First-principles data

The (10-10) surface of BAs (P63mc) was studied in r2SCAN+rVV10, where its specific surface energy equals 1.83 J m⁻².